Calculated properties

At the r2SCAN+rVV10//rev-vdW-DF2 level, H2* → 2 H* on acac-precovered Ir(111) (3.1 acac/nm²) (1.61 nm² cell, acac: acetylacetonate) (remark: the same calculation in rev-vdW-DF2 missed its lab check on clean surfaces' barriers; the layer has a lower arrangement that the search missed; the search may have missed a lower arrangement of the layer; no saddle, as the path falls straight to the products; the top lies below the separated reactants or products) shows an energy of the proposed path's top relative to the gas-phase reactant of -0.34 eV.
At the rev-vdW-DF2 level, the decomposition of surface-bound MoOCl3 to surface-bound MoOCl2 and chlorine adatom on Mo(111) (remark: this method missed its lab check; it probably has a faster way to split; no saddle, as the path falls straight to the products; a reactant or product has no intact minimum; further bonds break past the saddle) shows an energy of the proposed path's top relative to the gas-phase reactant of -6.23 eV.